Computed values

Calculations on a Ga atom (bonded to 4 O; 2.87 Å from the defect) at interstitial H (charge -1; as H on metal; nearest metals Ga at 1.5 Å, Ga at 2.3 Å, Ga at 2.9 Å, Ga at 3.3 Å and In at 3.4 Å) in amorphous InGaO_x (In/Ga = 1/5) with r2SCAN meta-GGA (remark: such values missed their lab check; a learned potential made the glass; usually not the lowest form at this charge) yield a ⁷¹Ga quadrupolar coupling constant C_Q of -25.8 MHz and an electric-field-gradient (EFG) asymmetry η of 0.64.

Calculations on a Ga atom (bonded to 4 O; 3.32 Å from the defect) at interstitial H (charge -1; as a hydroxyl; nearest metals Ga at 2.5 Å, Ga at 2.5 Å, Ga at 2.7 Å, Ga at 3.2 Å and Ga at 3.2 Å) in amorphous Ga2O3 with r2SCAN meta-GGA (remark: such values missed their lab check; a learned potential made the glass; metals trap two of the electrons) yield a ⁷¹Ga quadrupolar coupling constant C_Q of -11.6 MHz and an electric-field-gradient (EFG) asymmetry η of 0.11.

Calculations on a Ga atom (neighbours O at 1.93, 1.97, 1.98, 2.02 and 2.19 Å; H at 1.67 Å; nearest metal Ga at 2.81 Å; 1.67 Å from the defect) at interstitial H (charge -1; as H on metal; nearest metals Ga at 1.7 Å, Zn at 1.8 Å, Ga at 2.2 Å, Zn at 3.0 Å and Ga at 3.1 Å) in amorphous GaZnO_x (Ga/Zn = 2/1) with LAK on r2SCAN geometries (remark: such values missed their lab check; a learned potential made the glass; usually not the lowest form at this charge) yield a ⁷¹Ga quadrupolar coupling constant C_Q of 14.3 MHz and an electric-field-gradient (EFG) asymmetry η of 0.42.

Calculations on a Ga atom (neighbours O at 1.83, 1.86, 1.88, 1.98 and 2.28 Å; nearest metal Ga at 2.88 Å; 2.76 Å from the defect) at interstitial H (charge +1; as a hydroxyl; nearest metals Ga at 2.4 Å, In at 2.6 Å, Ga at 2.7 Å, In at 2.7 Å and Ga at 2.8 Å) in amorphous InGaO_x (In/Ga = 2/1) with r2SCAN meta-GGA (remark: such values missed their lab check; a learned potential made the glass) yield a ⁷¹Ga quadrupolar coupling constant C_Q of 21.7 MHz and an electric-field-gradient (EFG) asymmetry η of 0.65.